First-principles data

Formula & Symmetry & Case & Theory & Mean density of states in a window of roughly ±0.4 eV centred on E$_{F}$ [states/eV per atom] \\
\hline
Ge$_{2}$Sc$_{3}$ & R$\bar{3}$ & $\mathrm{Ta_{Sc}}$ (13-fold site), 1 in 18 & r2SCAN+SOC & 0.639 \\
Al$_{6}$CoCu$_{2}$Ir & P3m1 & - & r2SCAN+rVV10 & 0.262 \\
AuMgNNi$_{2}$ & P4/mmm & $\mathrm{As_{N}}$, 16.7% As & r2SCAN+rVV10 & 0.538 \\
La$_{6}$PtS$_{2}$Se$_{3}$ & P$\bar{1}$ & neutral $\mathrm{V_{La}}$ (next to 2 Pt, 1 S and 3 Se), 36-atom cell & DFT (r2SCAN) & 0.589 \\